Simulation summary

Formula	Space group	Case	Theory	Result
NbMnAu₂	P4/mmm, no. 123	-	HISS	density of electronic states g(E) within roughly 0.4 eV on either side of the Fermi level 0.442 states/eV per atom; largest on-site spin moment 4.530 Bohr magnetons
TiRhPdCu	Pmmm	-	DFT (PBEsol)	density of electronic states g(E) within roughly 0.4 eV on either side of the Fermi level 0.399 states/eV per atom
Mg₄YPt₂	P4₂/mnm, no. 136	silver on the magnesium site (Ag_Mg), substitution level 1/32	HLE17	density of electronic states g(E) within roughly 0.4 eV on either side of the Fermi level 0.532 states/eV per atom
RuCuAl4	P4/mmm	neutral Cu vacancy, under +0.75% of biaxial strain in the (001) plane, 24-atom cell	DFT (PBEsol)	density of electronic states g(E) within roughly 0.4 eV on either side of the Fermi level 0.482 states/eV per atom
CoPtO₄	I4₁md, no. 109	-	DFT (PBEsol)	density of electronic states g(E) within roughly 0.4 eV on either side of the Fermi level 0.641 states/eV per atom; spin polarisation in the vicinity of the Fermi level -8.68 %; largest on-site spin moment 0.774 Bohr magnetons
WSn3S4Se4	Cm	-	r2SCAN-L	density of electronic states g(E) within roughly 0.4 eV on either side of the Fermi level 0.380 states/eV per atom
Co7Pt	Fm-3m	-	DFT-LDA	density of electronic states g(E) within roughly 0.4 eV on either side of the Fermi level 1.276 states/eV per atom; spin polarisation in the vicinity of the Fermi level -54.62 %; largest on-site spin moment 1.791 Bohr magnetons
Hf₅Ti₅Ge₆	Amm2, no. 38	-	hybrid DFT (HSE06)	density of electronic states g(E) within roughly 0.4 eV on either side of the Fermi level 0.393 states/eV per atom